Computed values

CsHgScCl6 [P312]; PET-OMat-S (machine-learned potential); C44: 4.52 GPa; Poisson's ratio (Hill): 0.379; longitudinal sound speed in the polycrystalline material: 2.496 km s⁻¹; transverse elastic wave velocity in the polycrystal: 1.102 km s⁻¹; Debye temperature ΘD from the average sound velocity: 113.0 K
CrSn2 [P6_222], +1.5% (0001) biaxial strain; SevenNet-0 (machine-learned potential); ΔE vs. the undeformed cell: 1.869 meV atom⁻¹; mean in-plane stress (negative in compression): 0.858 GPa
HgInTeI [P3m1], +0.8% (0001) biaxial strain; optB88-vdW; V/N: 37.6 Å^3/atom
Zn2SeO [P-4m2]; PBEsol+U+D4; C33: 99.61 GPa; C44: 34.86 GPa; Poisson's ratio (Hill): 0.355; longitudinal sound speed in the polycrystalline material: 4.865 km s⁻¹; transverse elastic wave velocity in the polycrystal: 2.304 km s⁻¹; Debye temperature ΘD from the average sound velocity: 305.9 K
monoclinic Cu2SiS3 [Cc], +5.4% shear strain between [100] and [010]; r2SCAN+D3(BJ)-ATM; hole effective mass (harmonic mean over directions): 0.731 m0; ΔE vs. the undeformed cell: 6.741 meV atom⁻¹; tangential stress: 2.312 GPa
Fe2Rh3Ge [P-3m1], same cell size and shape as Fe2Co3Ge; MS1; near-Fermi-level density of states (DOS, window half-width ≈ 0.4 eV): 0.674 states/eV per atom; spin polarization ratio near the Fermi energy: -58.29 %; maximum local spin moment: 3.047 μ_B
Cr3Mo3Si2 [R-3], -1% [1-100] uniaxial strain; r2SCAN; mean transverse strain ε_trans: 0.287 %
Mg4Sn2STe5 [P3m1]; r2SCAN; theoretical lowest direct bandgap: 0.953 eV
SiCl3 [R-3], at 1.5 GPa; r2SCAN+D3(BJ); V/N: 25.2 Å^3/atom
NbPt5Zn2 [I4/mmm]; PET-OMAD-S (machine-learned potential); C44: 102.2 GPa; Poisson's ratio (Hill): 0.313; longitudinal sound speed in the polycrystalline material: 4.433 km s⁻¹; transverse elastic wave velocity in the polycrystal: 2.314 km s⁻¹; Debye temperature ΘD from the average sound velocity: 314.6 K
RuFe2AlC [P4/mmm]; MACE-MPA-0 (machine-learned potential); Voigt–Reuss–Hill shear modulus: 105.7 GPa; modulus of elasticity (Hill average): 265.6 GPa; C11: 316.7 GPa; C12: 115.2 GPa; C13: 96.88 GPa; C33: 391.8 GPa
Sc5C [R-3m], +1.5% shear strain between [11-20] and [1-100]; PBEsol; near-Fermi-level density of states (DOS, window half-width ≈ 0.2 eV): 1.373 states/eV per atom; ΔE vs. the undeformed cell: 0.626 meV atom⁻¹; tangential stress: 0.644 GPa